First-principles data

We ran PET-MAD-S 1.6+D3(BJ) (machine-learned potential) on HfSi4C5 (I-4m2) (remark: without LO-TO splitting) and found that its highest zone-center phonon frequency is 892 cm-1.
We ran GGA-PBE on ScOH (Fddd) (under an applied pressure of 9 GPa) and found that its lattice constant a is 6.713 Å, its lattice constant b is 7.794 Å, its lattice constant c is 9.759 Å, its density is 3.224 g/cm³, its mean distance to the nearest neighbour is 2.007 Å and its mean distance from the Sc site to its 6 nearest neighbours is 2.036 Å.
When beta-trisilicon tetranitride (+3.6% [11-20] uniaxial strain, lateral dimensions fixed) is calculated with RPBE, the calculated band gap is 4.36 eV. Experiment gives unstrained Si3N4 (amorphous) a band gap of 5.0 eV (298 K).
When Al3GaSb2As2 (R3m) is calculated with GGA-PBEsol, the volume is 25.9 Å³/atom.
When GaB5N4P2 (Amm2) is calculated with PET-MAD-S 1.6+D3(BJ) (machine-learned potential), the lowest optical phonon at the zone centre (negative if imaginary) is -82.53 cm⁻¹.
We ran GGA-PBEsol on cubic potassium hexabromostannate(IV) (+0.75% (001) biaxial strain) and found that its density is 3.835 g/cm³, its mean distance to the nearest neighbour is 2.857 Å, its shortest distance from Sn to its first shell of neighbours is 2.607 Å, its longest distance from Sn to its first shell of neighbours is 2.614 Å and its strain normal to the (001) plane is -0.831 %. Measurements on unstrained K2SnBr6 (phase not stated) find a density of 3.783 g/cm³.
We ran GGA-PBE on ZrFe2PbO6 (R3) (uniaxial strain ∥ [0001]: +2%) and found that its calculated band gap is 0.85 eV.
When NaLiNb2O6 (R3) (at 8 GPa) is calculated with GW (G0W0 from PBE), the calculated band gap is 4.71 eV.
We ran AM05 on AlBi2ScO6 (R3) (remark: doubtful: it includes the strain energy of another functional's geometry) and found that its formation energy is -2.25 eV/atom.
When ordered GaTe0.5Se0.5 (R3m) (-0.5% (0001) biaxial strain) is calculated with PBE+D3(BJ) (remark: without LO-TO splitting), the highest zone-center phonon frequency is 295 cm-1.
When HfSi2C3 (Imm2) is calculated with GGA-PBE, the density of states within about 0.2 eV of the Fermi level is 0.347 states/eV per atom.
When matlockite PbFCl (under an applied pressure of 4 GPa) is calculated with GLLB-SC, the hole mass (harmonic mean over directions) is 0.869 m_e.
We ran GGA-PBEsol on Ni2PdZrSi4 (Pm) (+4.5% (001) biaxial strain) and found that its volume is 14.2 Å³/atom.
When MnK3B2O6 (Pnnm) is calculated with PBE+U, the volume is 16.0 Å³/atom.
We ran GGA-PBEsol on GaMg2K (F-43m) and found that its formation energy is 0.18 eV/atom.
When CSi11 (P3m1) is calculated with GGA-PBEsol, the elastic constant C44 is 56.50 GPa, the Poisson's ratio (Hill average) is 0.252, the Vickers hardness (empirical estimate) is 8.877 GPa, the longitudinal speed of sound in a polycrystal is 8.572 km/s, the transverse speed of sound in a polycrystal is 4.938 km/s and the elastic Debye temperature is 618.1 K.
When Al2YScO6 (P4/mmm) (under an applied pressure of 20 GPa) is calculated with MACE-MPA-0 (machine-learned potential), the volume is 9.2 Å³/atom.
We ran MS2 on NbHfN2 (C2/m) and found that its density of states within about 0.2 eV of the Fermi level is 0.216 states/eV per atom.
When SnZrBa2Se6 (P4/mmm) is calculated with GGA-PBE, the density of states within about 0.2 eV of the Fermi level is 0.473 states/eV per atom.
We ran MACE-MPA-0 (machine-learned potential) on Ru3Co (R-3m) and found that its formation energy is 0.18 eV/atom.
When wurtzite GaP (P63mc) is calculated with DFT-LDA, the elastic Debye temperature is 437.4 K. Measurements on GaP (sphalerite, F-43m) find a Debye temperature of 446 K.
When ZrSSe (P3m1) is calculated with DFT-LDA, the bulk modulus is 40 GPa.
When juangodoyite (CuNa2C2O6) is calculated with GGA-PBEsol, the largest spin moment on one atom is 0.573 μB.
We ran r²SCAN on antifluorite dimagnesium stannide and found that its formation energy is -0.26 eV/atom. In the lab, it shows a formation enthalpy of -76.57 kJ/mol (antifluorite, 300 K).